First-principles data

Task: estimate the HSE06 result for hexagonal WSTe (P6̄m2).
Answer: calculated widest gap near the Fermi level 0.201 eV and calculated gap between filled and empty levels 0.201 eV